DFT results

TPSS predicts that Ga3NPSb (P3m1) (pressure: 2 GPa) has a DOS near EF (about ±0.2 eV) of 0.171 states/eV per atom. PET-OMat-S (machine-learned potential) gives NiCo3 (Pm-3m) (pressure: 4.5 GPa) (remark: without LO-TO splitting) a highest optical phonon frequency at Γ of 269 cm⁻¹. HSE06 hybrid DFT gives Cu3Na2KP2 (R-3m) a calculated minimum vertical band gap of 1.495 eV and a reciprocal of the direction-averaged inverse hole effective mass of 0.455 m0. r2SCAN meta-GGA gives HfPt2S6 (C2/m) (remark: doubtful) an effective mass of electrons of 0.81 m0. HSE06 hybrid DFT predicts that AlInN2 (P3m1) (pressure: 2 GPa) has a calculated minimum vertical band gap of 2.136 eV. In experiments on Al0.5In0.5N (alloy, wurtzite, P63mc), the optical gap is 2.56 eV (film, sputtered on sapphire, degenerate n-type 10^20-10^21 cm-3, Burstein-Moss shifted). DFT (PBEsol) gives Ta2Nb7 (C2/m) a DOS near EF (about ±0.4 eV) of 1.378 states/eV per atom. HSE06 hybrid DFT gives MgCu2Te2 (R-3m) a ρ of 6.065 g/cc, a ⟨dNN⟩ of 2.638 angstrom, a unit-cell edge length a of 4.279 angstrom, a lattice constant c of 21.07 angstrom and a mean distance d_avg of the 7 nearest atoms from the Te site of 2.806 angstrom. optB88-vdW predicts that NiPt2Hf (P4/mmm) has a mean atomic volume of 15.3 A^3/atom.